ωB97M-V/C-PCM//B3LYP-D4 predicts that Hf–O rupture in Hf(OH)₃–OZr(OH)₃ by HF₂⁻ in aqueous medium (cluster model, doped or mixed HfO₂) (3 additional explicit waters, etchant concentration 1 mol/L, via initial coordination of the entering group to the metal) (remark: this method missed its lab check; the metal has fewer neighbors than in many solids, so may react far more easily than its film; the metal may hold too few waters; ωB97M-V's barriers on metals are below measured ones; forms with a further bridge, which can be much lower, were left out) has an activation free energy at 25 °C (largest rise from the reactants or any earlier minimum) of 50.6 kJ/mol and a log10 k (Eyring, per bond, k in s⁻¹, 25 °C, 1 M etchant) of 3.9.
r2SCAN+rVV10//rev-vdW-DF2 predicts that the reaction 2 CoSi2(s) + CoH(PF3)4(g) → 2 CoP2(s) + CoSi(s) + 3 SiF4(g) + 1/2 H2(g) (remark: this method missed its lab check, putting depositions too far uphill) has a ΔE_el for the reaction of -9.91 eV, a Gibbs free energy of reaction at 200 °C and 1 bar partial pressure of each gas of -11.46 eV, a Gibbs free energy of reaction at 300 °C and 1 bar partial pressure of each gas of -11.75 eV and a Gibbs free energy of reaction at 400 °C and 1 bar partial pressure of each gas of -12.03 eV.
HISS predicts that V_O near the a-La₂O₃/a-SiO₂ interface (5.9 Å into the amorphous SiO2 from interface 1, total charge 0, reaction: Si-Si + HF → Si-F + H-Si) (remark: one path at one site in one model; an end point may not be fully relaxed; not checked against measurements) has an E_IS relative to neutral site + HF(g) of -0.15 eV, an energy of the transition state with respect to the neutral site plus free HF of 0.98 eV and a formation energy of the final state from the neutral site and gas-phase HF of -1.98 eV.
r2SCAN+rVV10 predicts that the reaction O-GaEt2* + O3 → O-GaEt(CH2CH2-OOOH)* (oxidant's insertion; following O-H* + GaEt3 → O-GaEt2* + C2H6; the grafted Ga is bonded to one O and one OH of the surface) on α-cristobalite SiO2(101) with 4.9 single silanols per nm² (1.63 nm² cell) (remark: not checked against measurements) has an energy change on going from the separated reactants to the product of -2.23 eV and a reaction energy at the most stable site found, from separated reactants to product of -2.52 eV.
r²SCAN gives Mn_Ti at the (113) twin boundary in C54 TiSi₂ (substituted atom: Ti, distance to boundary plane: 1.2 Å, area per solute: 0.72 nm², axis convention: a < b < c) (remark: not checked against measurements) a solute segregation energy, referenced to a substitutional site in bulk TiSi₂ (negative values favour segregation) of -0.98 eV.
rev-vdW-DF2 predicts that diffusion of the interstitial H along the coincidence interface of Al-terminated θ-CuAl2(001) with two sheets of graphene (surface cell ratio 3:20, relative rotation 15°, residual graphene strain 3.5% / -0.4%) (remark: the same calculation in r2SCAN missed its lab check; an idealized interface) has a ΔE_seg (reference: same defect in bulk CuAl₂, negative = segregation favored) of -0.33 eV.
r2SCAN+rVV10 predicts that a metal-ferroelectric-metal stack of (001)-oriented P4mm BaTiO₃ and Pt(001) electrodes at zero bias (17 cation planes thick, ending in TiO2, fcc Pt strained to fit the film, abrupt single-domain model, with Sn in place of all the outermost cations at its top interface, polarized toward the top interface, reached by spontaneous reversal from the opposite polarity, planes counted from the interface that the polarization points away from) (remark: not checked against measurements) has an electronic density of states D(E_F) in cation layer 1 of 0.11 per eV per cation, an electronic density of states D(E_F) in cation layer 2 of 0.0077 per eV per cation, an electronic density of states D(E_F) in cation layer 3 of 0.0047 per eV per cation, an electronic density of states D(E_F) in cation layer 4 of 0.00013 per eV per cation, an electronic density of states D(E_F) in cation layer 5 of 0.00013 per eV per cation and an electronic density of states D(E_F) in cation layer 6 of 2.4e-06 per eV per cation.
r²SCAN gives a Zn atom (bonded to 4 O at 1.86 to 2.12 Å) in a-Ga-Zn-O (cation ratio Ga:Zn = 1:2) (melt-quench model no. 6, without defects) (remark: such values missed their lab check; a learned potential made the glass) a C_Q(⁶⁷Zn) of -35.5 MHz and an EFG asymmetry parameter η of 0.09.
rev-vdW-DF2 predicts that *CH₃CH(CH₃)OH → *CH₃C(CH₃)OH + *H on CH₂CHCH₂*-precovered Ru(0001), 2.9 CH₂CHCH₂* nm⁻² (lateral cell area: 1.02 nm²) (remark: this method missed its lab check on clean surfaces' barriers; any barrier to entering the layer is left out) has an apparent activation barrier, referenced to the gas-phase reactant of 0.29 eV.
DD-RSH-CAM predicts that Hf_{Mg} in ordered Mg₀.₅Zn₀.₅Se (space group P4̄m2) (chemically ordered alloy) has a ZPL for capture of a valence-band hole (initial charge state +1) of 2.31 eV, a Franck–Condon shift for hole capture at charge +1 of 0.36 eV, a mean phonon energy of the q → q + 1 hole-capture transition with q = +1 of 27 meV, a lower-bound estimate of the Huang–Rhys parameter S for hole trapping in charge state +1 of 13.4, a classical hole capture barrier (q = +1) of 2.63 eV and an emission peak energy for radiative hole capture in charge state +1 of 1.95 eV.
r2SCAN ΔSCF gives K_{Sn} in alpha-SnO (charge -1, atom: Sn with 4 O at 2.15 to 2.30 Å, 3.7 Å from the defect) (remark: such values missed their lab check, which had only other elements) a Sn 3d XPS chemical shift relative to the defect-free host of -0.39 eV, a Sn 3d initial-state CLS vs. defect-free bulk of -0.38 eV and a final-state relaxation contribution to the Sn 3d BE shift from the perfect-lattice value of -0.01 eV.
harmonic transition-state theory on rev-vdW-DF2 gives the reaction TiCpCl3* → TiCpCl2* + Cl* on Al-terminated Al3Ti(110) precovered with 2.9 CH3CH(CH2)CH3 per nm² (lateral cell area: 1.4 nm²) (remark: this method missed its lab check on clean surfaces' barriers; the layer rearranges into a higher form than its reference, and a lower one may exist; the search may have missed a lower arrangement of the layer; any barrier to entering the layer is left out; may be too fast, as any rise to the separated fragments isn't counted) a log10 of the probability of reaction per impinging gas molecule at 300 °C, provided the layer does not block it of -2.6.
r²SCAN predicts that the (V_{In} + N_{P}) complex in InP (charge -3, atom: In with 1 N at 2.12 Å and 3 P at 2.61 to 2.62 Å, 2.1 Å from the defect) has a QTAIM atomic charge of In in the ground state of 1.00 e and a defect-induced change in the Bader charge on indium of 0.18 e.
harmonic transition-state theory on rev-vdW-DF2 predicts that the surface reaction (CH₃)₂NNH₂* → CH₃N(CH₂)NH₂* + H* over Mo(110) in the presence of 2.3 adsorbed acac groups per nm² (1.75 nm² cell, acac: acetylacetonate) (remark: this method missed its lab check on clean surfaces' barriers; the layer has a lower arrangement that the search missed; any barrier to entering the layer is left out; may be too fast, as any rise to the separated fragments isn't counted) has a log10 of the probability of reaction per impinging gas molecule at 300 °C, provided the layer does not block it of 0.0.
r2SCAN + T-matrix and Boltzmann transport predicts that Asᵢ in monoclinic Ga₂O₃ (defect charge +5, conc. 1E20 cm-3, w/o free-carrier scattering, directional avg.) (remark: this method missed its lab check on dopants that give free carriers; the defect's scattering is probably a little low) has a κ_L at 200 K of 16.5 W/(m·K), a κ_L at 400 K of 9.18 W/(m·K) and a κ_L at 600 K of 6.60 W/(m·K).
r2SCAN+rVV10 gives a surface O atom (bonded to 2 Ta, and to Zr of the adsorbate; 1.6 Å below the adsorbate-free surface's top heavy atom) beside the adsorbed product of the step O-H* + Zr(NEtMe)4 → O-Zr(NEtMe)3* + HNEtMe on amorphous Ta2O5 with 4.7 OH per nm² (coverage 0.79 per nm²) (remark: one small patch, and a learned potential made the glass; the surface is metastable, as it has a lower form; the product may have lower forms) an O-Ta bond length (min) of 2.00 Å, a distance from O to its farthest bonded Ta neighbor of 2.05 Å and a substrate–adsorbate bond distance d(O–Zr) of 2.35 Å.
GGA-PBEsol gives the band of the Zn-O stretch of OH bonded to Mo and Zn (one mode per cell) at the reacting site after the step O-H* + MoO2Cl2 → O-MoO2Cl* + HCl on hydroxylated wurtzite ZnO(0001), with 5.6 bridging OH per nm² (1.1 nm² cell) (remark: not checked against measurements; the slab has an unscreened polarization field; the product may have lower forms) an I_IR per cell (E ⊥ surface) of 4.1 km/mol.
HSE06 on r2SCAN geometries gives ZnO (P63mc) with Re on 2.78% of the Zn sites (1.2×10²¹ cm⁻³) (periodic array of neutral dopants, at the undoped r2SCAN lattice, site symmetry 1, no spin-orbit coupling) (remark: not checked against measurements; another form is close in energy, and other methods may prefer it) a calculated mean E − E_VBM of the third-lowest majority-spin impurity band in the gap of 1.63 eV, a calculated bottom of the third-lowest majority-spin impurity band in the gap (above the valence band edge) of 1.43 eV, a calculated top of the third-lowest majority-spin impurity band in the gap (above the valence band edge) of 1.71 eV, a filling of the third impurity band from the bottom of the gap, majority spin of 100 %, a share on Re of the third-lowest majority-spin impurity band in the gap of 46 % and a share on Re's neighbors of the third-lowest majority-spin impurity band in the gap of 22 %.
HSE06 on r2SCAN geometries predicts that a Ga atom (bonded to 5 O; 3.14 Å from the defect) at interstitial H (charge -1; as a hydroxyl; nearest metals Ga at 2.4 Å, Ga at 2.6 Å, Ga at 2.7 Å, Ga at 2.7 Å and Ga at 2.8 Å) in a-In-Ga-O (cation ratio In:Ga = 1:5) (remark: such values missed their lab check; a learned potential made the glass; metals trap two of the electrons, and in HSE06 such forms are almost never as stable as charge +1) has a ⁷¹Ga C_Q of -11.1 MHz.
HSE predicts that interstitial O near the interface of amorphous Hf0.5Zr0.5O2 on amorphous SiO2 (5.8 Å into the amorphous Hf0.5Zr0.5O2 from interface 2, bonded to 2 O at charge +2, bonded to 1 Hf + 2 Zr at charge -2) (remark: one site in one model; shallow levels aren't counted; the defect moves or rebonds away from this site; its depth differs with its charge) has an equilibrium charge state for E_F = E_VBM of a-Hf₀.₅Zr₀.₅O₂ of 2 e and a q(E_F = E_CBM), a-Hf₀.₅Zr₀.₅O₂ of -2 e.
PBEsol on rescaled r2SCAN geometries gives the C-N pair (C off-centre on a vacant Ni site and N off-centre on a vacant Ni site) in NiSi (space group Pnma) (MnP type structure, 96-site supercell) (remark: not checked against measurements; may include binding to the vacancies beside the guests; the two sharing one site, which wasn't tried, may be lower; the interaction reaches far, so further shells and periodic images may matter) a binding energy of the lowest-energy configuration found (positive = attractive) of 1.165 eV.
G0W0@ωB97X-D3(BJ)//ωB97X-D3(BJ) gives gaseous NEt3 (name: triethylamine) a binding energy of occupied level 7 counted down from the HOMO, degenerate levels counted once of 14.0 eV, a binding energy of occupied level 8 counted down from the HOMO, degenerate levels counted once of 14.4 eV, a binding energy of occupied level 9 counted down from the HOMO, degenerate levels counted once of 14.7 eV, a binding energy of occupied level 10 counted down from the HOMO, degenerate levels counted once of 15.4 eV, a binding energy of occupied level 11 counted down from the HOMO, degenerate levels counted once of 16.5 eV and a binding energy of occupied level 12 counted down from the HOMO, degenerate levels counted once of 18.5 eV.
r²SCAN gives an O atom (bonded to 2 In and 2 Zn; 2.85 Å from the defect) (the lower in coupling of 2 such) at an O vacancy with one H 2.4 Å away (charge -1; as H on metal; the missing O was bonded to 1 In and 2 Zn; the metals nearest to the vacant site are Zn at 1.5 Å, Zn at 1.6 Å, In at 2.4 Å, Zn at 2.8 Å and Zn at 2.9 Å) in amorphous In-Ga-Zn-O (In:Ga:Zn = 5:1:6) (remark: such values missed their lab check; a learned potential made the glass; it may ionize in a larger cell; metals trap two of the electrons, and in HSE06 such forms are almost never as stable as charge +1) a ¹⁷O quadrupole coupling constant (C_Q) of -3.39 MHz and an EFG asymmetry parameter η of 0.74.
HSE06 on r2SCAN geometries predicts that an In atom (bonded to 5 O; to 6 O without the defect; 2.41 Å from the defect) at an O vacancy (charge 0; the missing O was bonded to 2 In and 1 Ga; nearest metals Zn at 1.5 Å, Ga at 1.8 Å, In at 2.2 Å, In at 2.4 Å and In at 3.7 Å) in amorphous In-Ga-Zn-O (In:Ga:Zn = 1:2:1) (remark: such values missed their lab check, which had only other elements; a learned potential made the glass) has a ¹¹⁵In NMR quadrupolar coupling parameter C_Q of -59 MHz.
rev-vdW-DF2 predicts that an ordered monolayer of the carboxylic acid C5H10O2 (R-COOH → RCOO* + H*, R = butyl, H* on a surface anion) on clean rutile TiO₂(110) (remark: not checked against measurements; sensitive to the slab's thickness; a small difference, which magnifies errors; at one density or more, not every molecule is bonded to the surface; at one density or more, protons moved, so the layer isn't quite the equation's product) has an incremental reaction energy per added molecule (3.49 → 5.23 nm⁻², negative if exothermic) of -1.0 eV.
HSE06//r2SCAN+rVV10 gives the reaction Cl(g) → Cl(surface) on In₀.₅Ga₀.₅As(110) slab, initially bare, with Cl surface coverage of 2.7 atoms per square nanometre (A = 1.46 nm² per surface cell) (remark: r2SCAN+rVV10 missed its lab check on metals; a rebuilt layer, which a real surface needn't reach; the alloy is an ordered stand-in) an average reaction energy from zero to this coverage of -3.11 eV.
DD-PBE0 on HSE06 geometries predicts that Taᵢ in GaAs (charge state +2, total spin 3/2, approximate point group Td (-43m)) has a net unpaired spin on all arsenic atoms combined of 0.86 electrons, a net unpaired spin on all gallium atoms combined of 0.44 electrons and a net unpaired spin on all tantalum atoms combined of 1.70 electrons.
HSE predicts that the (Hᵢ + Zr_{Hf}) complex in monoclinic HfO₂ (space group P2₁/c) (charge 0, spin 1/2, about C1 symmetry, nucleus: O with 3 Hf at 2.13 to 2.26 Å and 1 Zr at 2.17 Å, 2.17 Å from the atom with the most spin) (remark: this charge is never the stable one; the sign means little, as η is near 1) has a nuclear quadrupole coupling constant of ¹⁷O of 0.50 MHz and an EFG asymmetry parameter η of 0.94.
HSE06 ΔSCF on r2SCAN geometries predicts that the (Li_{Al} + Hf_{Al}) complex in AlN (charge -1, atom: Li with 4 N at 1.98 to 2.08 Å, part of the defect) (remark: such values missed their lab check, which had only other elements) has a Li 1s core-level shift with respect to Li_Al in the -2 charge state of 0.62 eV.
ωB97M-V//r2SCAN+rVV10 gives the etch reaction CaF2(s) + C2H6(g) → CaF(C2H5)(g) + HF(g) of bulk CaF2 (space group Fm-3m) (remark: only r2SCAN+rVV10 has a lab check's verdict) an overall reaction energy per atom removed of 7.46 eV.
r²SCAN predicts that interstitial H next to interstitial O in cubic Y2O3 (space group Ia-3) (charge -1, C1 symmetry, local vibrational mode: the highest of 5, mainly a stretch of O-H) (remark: rough, as the stretch pulls hard on its neighbours) has a harmonic frequency shift on replacing the defect's hydrogen with deuterium of -738.4 cm⁻¹, a harmonic isotopic frequency ratio ω_H/ω_D (D substituted for the H atom of the defect) of 1.362 and a Δω_harm (¹⁶O → ¹⁸O at the defect O) of -11.6 cm⁻¹.
r²SCAN predicts that heavily oxygen-doped 4H-SiC (P6_3mc) with 1.56% silicon-site substitution (7.6×10²⁰ cm⁻³) (periodic array of neutral dopants, site beside 4 C (hexagonal), at the undoped r2SCAN lattice, site symmetry m) (remark: not checked against measurements; another form is close in energy, and other methods may prefer it) has a mean radius R_1 of the first coordination shell of O of 2.005 Å, a minimum nearest-neighbor bond length d_min of O of 1.550 Å, a longest O nearest-neighbor bond length of 2.459 Å, an O off-centering distance of 0.47 Å, a total spin moment per impurity of 2 μB and a mean radius R_1 of the replaced atom's first coordination shell in the dopant-free host of 1.888 Å.